Computed values

HSE06 on r2SCAN geometries predicts that an In atom (bonded to 5 O; 3.43 Å from the defect) at an O vacancy holding one H (charge -1; as H on metal; the missing O was bonded to 3 In; nearest metals In at 1.8 Å, In at 2.1 Å, In at 2.4 Å, In at 3.4 Å and In at 3.6 Å) in amorphous ternary oxide containing indium and zinc in a mole ratio of 5 to 1 (remark: such values missed their lab check, which had only other elements; a learned potential made the glass; it may ionize in a larger cell; metals trap two of the electrons, and in HSE06 such forms are almost never as stable as charge +1) has a quadrupole coupling C_Q of ¹¹⁵In of 243 MHz.

HSE06 on r2SCAN geometries predicts that an In atom (bonded to 6 O at 2.12 to 2.34 Å) in amorphous 1:4:1 indium-gallium-zinc oxide (quenched structure 3, no defects) (remark: such values missed their lab check, which had only other elements; a learned potential made the glass) has a quadrupole coupling C_Q of ¹¹⁵In of 186 MHz.

DFT-r2SCAN predicts that an In atom (bonded to 5 O; 3.88 Å from the defect) at an O vacancy holding two H (charge 0; as two H on metals; the missing O was bonded to 3 In and 1 Ga; nearest metals In at 1.9 Å, In at 2.1 Å, Ga at 2.4 Å, In at 2.5 Å and In at 3.9 Å) in amorphous ternary oxide containing indium and gallium in a mole ratio of 1 to 1 (remark: such values missed their lab check, which had only other elements; a learned potential made the glass; the sign means little, as η is near 1) has a quadrupole coupling C_Q of ¹¹⁵In of 126 MHz and a field-gradient asymmetry η of 0.99.

HSE06 on r2SCAN geometries gives an In atom (bonded to 5 O; to 4 O without the defect; 2.87 Å from the defect) at interstitial H (charge +1; as a hydroxyl; nearest metals In at 2.6 Å, In at 2.7 Å, In at 2.8 Å, In at 2.9 Å and In at 3.0 Å) in amorphous ternary oxide containing indium and zinc in a mole ratio of 2 to 1 (remark: such values missed their lab check, which had only other elements; a learned potential made the glass) a quadrupole coupling C_Q of ¹¹⁵In of 210 MHz.

DFT-r2SCAN gives an In atom (bonded to 5 O; 3.64 Å from the defect) at an O vacancy holding one H (charge -1; as H on metal; the missing O was bonded to 1 In and 3 Zn; nearest metals In at 1.7 Å, Zn at 1.9 Å, Zn at 2.0 Å, Zn at 2.2 Å and Zn at 3.1 Å) in amorphous ternary oxide containing indium and zinc in a mole ratio of 1 to 3 (remark: such values missed their lab check, which had only other elements; a learned potential made the glass; it may ionize in a larger cell; metals trap two of the electrons, and in HSE06 such forms are almost never as stable as charge +1) a quadrupole coupling C_Q of ¹¹⁵In of 313 MHz and a field-gradient asymmetry η of 0.32.

HSE06 on r2SCAN geometries gives an In atom (bonded to 5 O; 3.68 Å from the defect) at an O vacancy holding one H (charge +1; as H on metal; the missing O was bonded to 2 In and 1 Ga; nearest metals In at 1.9 Å, Ga at 2.0 Å, In at 2.5 Å, In at 3.4 Å and In at 3.4 Å) in amorphous ternary oxide containing indium and gallium in a mole ratio of 2 to 1 (remark: such values missed their lab check, which had only other elements; a learned potential made the glass) a quadrupole coupling C_Q of ¹¹⁵In of -196 MHz.

LAK on r2SCAN geometries predicts that an In atom (bonded to 6 O; 2.82 Å from the defect) at interstitial H (charge -1; as a hydroxyl; nearest metals Zn at 2.3 Å, Zn at 2.4 Å, In at 2.8 Å, Zn at 3.0 Å and In at 3.0 Å) in amorphous ternary oxide containing indium and zinc in a mole ratio of 1 to 2 (remark: such values missed their lab check, which had only other elements; a learned potential made the glass; it may ionize in a larger cell; metals trap two of the electrons, and in HSE06 such forms are almost never as stable as charge +1) has a quadrupole coupling C_Q of ¹¹⁵In of 187 MHz.

DFT-r2SCAN gives an In atom (bonded to 6 O at 2.16 to 2.26 Å) in amorphous 1:3:2 indium-gallium-zinc oxide (quenched structure 8, no defects) (remark: such values missed their lab check, which had only other elements; a learned potential made the glass) a quadrupole coupling C_Q of ¹¹⁵In of -65 MHz and a field-gradient asymmetry η of 0.21.

DFT-r2SCAN gives an In atom (bonded to 5 O; 3.69 Å from the defect) at an O vacancy holding one H (charge -1; as H on metal; the missing O was bonded to 2 In and 2 Zn; nearest metals Zn at 1.9 Å, In at 2.2 Å, In at 2.3 Å, Zn at 2.3 Å and Zn at 3.0 Å) in amorphous 3:1:1 indium-gallium-zinc oxide (remark: such values missed their lab check, which had only other elements; a learned potential made the glass; it may ionize in a larger cell; metals trap two of the electrons, and in HSE06 such forms are almost never as stable as charge +1) a quadrupole coupling C_Q of ¹¹⁵In of 148 MHz and a field-gradient asymmetry η of 0.38.

HSE06 on r2SCAN geometries gives an In atom (bonded to 5 O at 2.08 to 2.27 Å) in amorphous 1:2:1 indium-gallium-zinc oxide (quenched structure 7, no defects) (remark: such values missed their lab check, which had only other elements; a learned potential made the glass) a quadrupole coupling C_Q of ¹¹⁵In of -169 MHz.

LAK on r2SCAN geometries predicts that an In atom (bonded to 6 O; 3.88 Å from the defect) at interstitial H (charge +1; as a hydroxyl; nearest metals In at 2.4 Å, In at 2.4 Å, In at 2.5 Å, In at 2.7 Å and In at 3.5 Å) in amorphous In2O3 (remark: such values missed their lab check, which had only other elements; a learned potential made the glass; the structure isn't a minimum in HSE06; the sign means little, as η is near 1) has a quadrupole coupling C_Q of ¹¹⁵In of -150 MHz.

HSE06 on r2SCAN geometries gives an In atom (bonded to 6 O; 2.69 Å from the defect) at an O vacancy (charge +2; the missing O was bonded to 4 In; nearest metals In at 2.2 Å, In at 2.4 Å, In at 2.7 Å, In at 2.8 Å and In at 3.5 Å) in amorphous In-Ga-Zn oxide (In:Ga:Zn = 10:1:1) (remark: such values missed their lab check, which had only other elements; a learned potential made the glass) a quadrupole coupling C_Q of ¹¹⁵In of -139 MHz.

HSE06 on r2SCAN geometries gives an In atom (bonded to 5 O; 3.61 Å from the defect) at interstitial H (charge -1; as H on metal; nearest metals Ga at 1.7 Å, In at 1.9 Å, Zn at 2.8 Å, Zn at 2.9 Å and Zn at 3.2 Å) in amorphous In-Ga-Zn oxide (In:Ga:Zn = 1:1:2) (remark: such values missed their lab check, which had only other elements; a learned potential made the glass; usually not the lowest form at this charge) a quadrupole coupling C_Q of ¹¹⁵In of -244 MHz.

LAK on r2SCAN geometries predicts that an In atom (bonded to 6 O; 3.67 Å from the defect) at an O vacancy holding two H (charge 0; as two H on metals; the missing O was bonded to 3 Ga; nearest metals Ga at 2.0 Å, Ga at 2.1 Å, Ga at 2.5 Å, Ga at 3.4 Å and In at 3.5 Å) in amorphous ternary oxide containing indium and gallium in a mole ratio of 1 to 5 (remark: such values missed their lab check, which had only other elements; a learned potential made the glass) has a quadrupole coupling C_Q of ¹¹⁵In of -257 MHz.

LAK on r2SCAN geometries gives an In atom (bonded to 5 O; to 6 O without the defect; 2.44 Å from the defect) at an O vacancy (charge +2; the missing O was bonded to 1 In and 3 Zn; nearest metals Zn at 1.8 Å, Zn at 2.0 Å, Zn at 2.2 Å, In at 2.4 Å and Ga at 3.5 Å) in amorphous In-Ga-Zn oxide (In:Ga:Zn = 1:1:4) (remark: such values missed their lab check, which had only other elements; a learned potential made the glass) a quadrupole coupling C_Q of ¹¹⁵In of -245 MHz.

DFT-r2SCAN predicts that an In atom (neighbours O at 2.05, 2.11, 2.11, 2.12 and 2.47 Å; nearest metal Ga at 3.35 Å; 2.91 Å from the defect) at interstitial H (charge +1; as a hydroxyl; nearest metals Ga at 2.4 Å, In at 2.6 Å, In at 2.7 Å, In at 2.9 Å and In at 3.1 Å) in amorphous In-Ga oxide (In:Ga = 3:1) (remark: such values missed their lab check, which had only other elements; a learned potential made the glass) has a quadrupole coupling C_Q of ¹¹⁵In of 229 MHz and a field-gradient asymmetry η of 0.68.